DFT results

Calculations on the gas-phase dissociation MoO2(NEtMe) → MoO(NEtMe) + O with B2GP-PLYP-D3(BJ)//ωB97X-D3(BJ) (remark: not checked against measurements) yield a bond dissociation energy at 0 K of 6.85 eV.

Calculations on C on Si's site next to interstitial Na in alpha-quartz SiO2 (P3221) (charge +1, atom: Na with 6 O at 2.18 to 2.49 Å and 1 C at 2.72 Å, part of the defect) with r2SCAN ΔSCF (remark: such values missed their lab check, which had only other elements) yield a Na 1s XPS chemical shift vs. interstitial Na (q = +1) of -0.16 eV, an initial-state contribution to the Na 1s core-level shift relative to interstitial Na in charge state +1 of -0.16 eV and a final-state screening term in ΔE_B(Na 1s) relative to Na_i(q = +1) of 0.00 eV.